{"compound": "gas-phase reaction GeCl2(NHMe2) → GeCl2 + HNMe2", "method": "ωB97M(2)//PBE0-D3(BJ)", "remark": "not checked against measurements", "bond dissociation energy at 298 K (as an enthalpy) [kJ/mol]": 114.7}
{"compound": "gas-phase reaction SiCl2(OiPr)2 → SiCl(OiPr)2 + Cl", "method": "ωB97M(2)//PBE0-D3(BJ)", "bond dissociation energy at 298 K (as an enthalpy) [kJ/mol]": 487.6}
{"compound": "gas-phase reaction Ge(NCO)4 → Ge(NCO)3 + NCO", "method": "CCSD(T)//PBE0-D3(BJ)", "remark": "not checked against measurements", "bond dissociation energy at 298 K (as an enthalpy) [kJ/mol]": 409.5}
{"compound": "gas-phase reaction GaI → Ga + I", "method": "CCSD(T)//PBE0-D3(BJ)", "remark": "not checked against measurements; spin-orbit coupling is treated only roughly", "bond dissociation energy at 298 K (as an enthalpy) [kJ/mol]": 328.8}
{"compound": "the gas-phase reaction Ir(C5Me5)(C2H4)2 → Ir(C5Me5)(C2H4) + C2H4", "method": "PBE0-D3(BJ)", "remark": "not checked against measurements", "bond dissociation energy at 298 K (as an enthalpy) [kJ/mol]": 205.2, "entropy of reaction at 298 K and 1 bar [J/(mol K)]": 178}
{"compound": "gas-phase reaction HfCl3(OSiMe3) → HfCl3 + OSiMe3", "method": "ωB97M(2)//PBE0-D3(BJ)", "remark": "not checked against measurements", "bond dissociation energy at 298 K (as an enthalpy) [kJ/mol]": 595.4}
{"compound": "gas-phase reaction CuI2 → CuI + I", "method": "CCSD(T)//PBE0-D3(BJ)", "remark": "spin-orbit coupling is treated only roughly; a large T1 diagnostic; the program warned about an electronic state", "bond dissociation energy at 298 K (as an enthalpy) [kJ/mol]": 141.8}
{"compound": "gas-phase reaction Zr(NMe2)2(OiPr)2 → Zr(NMe2)(OiPr)2 + NMe2", "method": "ωB97M-V//PBE0-D3(BJ)", "remark": "not checked against measurements", "bond dissociation energy at 298 K (as an enthalpy) [kJ/mol]": 358.1, "Gibbs energy change on reaction at 298 K and 1 bar [kJ/mol]": 301, "Gibbs energy change on reaction at 500 K and 1 bar [kJ/mol]": 262, "Gibbs energy change on reaction at 700 K and 1 bar [kJ/mol]": 222}